Simulation summary

[PBE0-D3(BJ)//ωB97X-D3(BJ)] dissociative electron capture by gaseous YCl₃(OH₂) to form the YCl₃⁻ anion and neutral H₂O (remark: not checked against measurements): thermodynamic threshold (T = 0 K) = -0.40 eV
[r2SCAN-D4//ωB97X-D3(BJ)] gas-phase dissociative electron attachment e⁻ + SiEtF2 → SiF2 + C2H5⁻ (remark: not checked against measurements): thermodynamic threshold (T = 0 K) = 2.18 eV
[PBE0-D3(BJ)//ωB97X-D3(BJ)] the gas-phase dissociative ionization e⁻ + In(OH2) → In + H2O⁺ + 2 e⁻ (remark: not checked against measurements): thermodynamic threshold (T = 0 K) = 12.54 eV
[ωB97M-V//ωB97X-D3(BJ)] gas-phase electron-impact dissociative ionization e + CuI₂ → CuI⁺ + I + 2e (remark: not checked against measurements; the double hybrid and the other functionals disagree; includes a large, rough spin-orbit shift): thermodynamic threshold (T = 0 K) = 10.23 eV
[B2GP-PLYP-D3(BJ)//ωB97X-D3(BJ)] gas-phase DEA channel WF₄(NH₂) + e⁻ → WF₄ + NH₂⁻ (remark: not checked against measurements): thermodynamic threshold (T = 0 K) = 3.01 eV
[PBE0-D3(BJ)//ωB97X-D3(BJ)] Cl⁻ production by DEA to gas-phase MoCl₂(OH) with MoCl(OH) as the neutral fragment (remark: not checked against measurements): thermodynamic threshold (T = 0 K) = 0.63 eV
[ωB97M-V//ωB97X-D3(BJ)] CO₂⁺ + CH₃ + 2e⁻ channel in electron ionization of gas-phase OAc, parent molecule: the neutral radical of the acetato ligand (remark: not checked against measurements): thermodynamic threshold (T = 0 K) = 13.07 eV
[B2GP-PLYP-D3(BJ)//ωB97X-D3(BJ)] gas-phase dissociative ionization e⁻ + Ge(OH)(hfac) → Ge(hfac)⁺ + OH + 2 e⁻, hfac: hexafluoroacetylacetonato (remark: not checked against measurements): thermodynamic threshold (T = 0 K) = 10.89 eV
[r2SCAN-D4//ωB97X-D3(BJ)] the gas-phase dissociative electron attachment e⁻ + TiH3Cl → TiH3 + Cl⁻ (remark: not checked against measurements): thermodynamic threshold (T = 0 K) = 1.12 eV
[PBE0-D3(BJ)//ωB97X-D3(BJ)] gas-phase ion-pair formation e⁻ + SiCl4(PMe3) → SiCl3(PMe3)⁺ + Cl⁻ + e⁻ (remark: not checked against measurements): thermodynamic threshold (T = 0 K) = 5.43 eV
[PBE0-D3(BJ)//ωB97X-D3(BJ)] gas-phase dissociative ionization e⁻ + Cu(nacnac)(NH3) → Cu(NH3) + nacnac⁺ (rearranged) + 2 e⁻, nacnac: N,N'-dimethyl-2,4-pentanediiminato (remark: not checked against measurements): thermodynamic threshold (T = 0 K) = 7.95 eV
[ωB97M-V//ωB97X-D3(BJ)] DEA reaction of an isolated La(SH) molecule yielding La⁻ and neutral SH (remark: not checked against measurements; spin-contaminated; an atom's spin-orbit lowering may be too small): thermodynamic threshold (T = 0 K) = 3.58 eV
[r2SCAN-D4//ωB97X-D3(BJ)] gas-phase dissociative electron attachment e⁻ + Ti(OMe)3(SMe) → Ti(OMe)3 + SMe⁻ (remark: not checked against measurements): thermodynamic threshold (T = 0 K) = 1.35 eV
[B2GP-PLYP-D3(BJ)//ωB97X-D3(BJ)] electron-induced loss of a singly charged iodine cation from gas-phase SnClI₃ leaving neutral SnClI₂ and 2 free electrons (remark: not checked against measurements): thermodynamic threshold (T = 0 K) = 12.60 eV
[r2SCAN-D4//ωB97X-D3(BJ)] gas-phase DEA reaction C₂F₃ + e⁻ → C₂F₂⁻ + F, parent molecule: trifluorovinyl radical (remark: not checked against measurements): thermodynamic threshold (T = 0 K) = 2.70 eV
[PBE0-D3(BJ)//ωB97X-D3(BJ)] gas-phase dissociative electron attachment e⁻ + Si(NH2)(OMe)3 → Si(OMe)3⁻ + NH2 (remark: not checked against measurements): thermodynamic threshold (T = 0 K) = 3.43 eV
[B2GP-PLYP-D3(BJ)//ωB97X-D3(BJ)] electron ionization of gaseous Sn(NH₂)₃ with neutral loss of Sn(NH₂)₂ to leave NH₂⁺ and 2 free electrons (remark: not checked against measurements): thermodynamic threshold (T = 0 K) = 12.23 eV
[r2SCAN-D4//ωB97X-D3(BJ)] electron-impact polar dissociation of FeI gas to I⁻ + Fe⁺ (remark: not checked against measurements; a ground state's spin is unsure): thermodynamic threshold (T = 0 K) = 7.32 eV
[B2GP-PLYP-D3(BJ)//ωB97X-D3(BJ)] gas-phase dissociative electron attachment e⁻ + Rh(acac) → Rh + acac⁻, acac: acetylacetonato (remark: not checked against measurements; a ground state's spin is unsure; an atom's spin-orbit lowering may be too small): thermodynamic threshold (T = 0 K) = 0.51 eV
[CCSD(T)//ωB97X-D3(BJ)] the gas-phase dissociative ionization e⁻ + Si(NC4H8) → Si + NC4H8⁺ (rearranged) + 2 e⁻, ligand: pyrrolidino (remark: not checked against measurements): thermodynamic threshold (T = 0 K) = 9.12 eV
[r2SCAN-D4//ωB97X-D3(BJ)] gas-phase DEA reaction HCHO + e⁻ → CH₂⁻ + O (remark: not checked against measurements): thermodynamic threshold (T = 0 K) = 6.86 eV
[r2SCAN-D4//ωB97X-D3(BJ)] Cl⁻ production by DEA to gas-phase SbO₂Cl with SbO₂ as the neutral fragment (remark: not checked against measurements): thermodynamic threshold (T = 0 K) = -1.02 eV
[PBE0-D3(BJ)//ωB97X-D3(BJ)] gas-phase dissociative ionization e⁻ + SiMe3(nPr) → SiMe2(nPr) + CH3⁺ + 2 e⁻ (remark: not checked against measurements): thermodynamic threshold (T = 0 K) = 13.79 eV
[CCSD(T)//ωB97X-D3(BJ)] gas-phase DEA reaction HfCl₃Br + e⁻ → HfCl₂Br⁻ + Cl (remark: not checked against measurements): thermodynamic threshold (T = 0 K) = 3.73 eV